| Formula | Symmetry | Theory | Remark | Heat of formation [eV per atom] |
|---|---|---|---|---|
| cubic AlCuNiIr | #216 | N12 | - | -0.42 |
| rhombohedral Pb₂Sn₂SeTe₃ | #160 | LDA | doubtful: it includes the strain energy of another functional's geometry | -0.38 |
| tetragonal Ag₈Pt | #139 | r²SCAN | - | -0.02 |
| trigonal Mg₂BaSb₂ | #164 | PET-OMat-S+D3(BJ) (machine-learned potential) | - | -0.74 |
| orthorhombic Au₄Cs₄Se₂TeS | #44 | r²SCAN | - | -0.88 |
| NbTiPtSe6 | P3m1 | r²SCAN | doubtful: it includes the strain energy of another functional's geometry | -0.89 |
| orthorhombic PtZn₂O₄ | #65 | LDA | doubtful: it includes the strain energy of another functional's geometry | -1.28 |
| tetragonal ZnCdMg₂O₄ | #115 | GGA-PBEsol | - | -1.94 |